First-principles data

| crystal | space group | system | theory | result |
|---|---|---|---|---|
| CdI2-type hafnium disulfide | - | +3.6% uniaxial strain along [1-100] | M05 | calculated smallest direct gap 3.520 eV |
| CdZnSeTe | I2_12_12_1 | at 6 GPa | DD-r2SCANH | calculated smallest direct gap 2.129 eV |
| MgAg2SiSSe3 | Cm | - | HSE06 hybrid DFT | calculated smallest direct gap 1.978 eV; hole mass (harmonic mean over directions) 0.797 m_e |
| Na2Hf2O5 | C2/m | +1.5% uniaxial strain along [100], other dimensions held | DFT (PBEsol) | calculated smallest direct gap 3.514 eV |